fergusonite LaNbO4 (C2/c, No. 15), aluminum-for-niobium substitution (AlNb), 1 in 4 by r²SCAN+D3(BJ) -> net spin moment of the cell 2 μB, largest spin moment on one atom 0.645 μB
GeCu2O4 (C2/c, No. 15), zinc-for-germanium substitution (ZnGe), 1 in 4 by PBEsol+SOC -> net spin moment of the cell 0.000 μB, largest spin moment on one atom 0.344 μB, largest orbital moment on one atom, in size 0.022 μB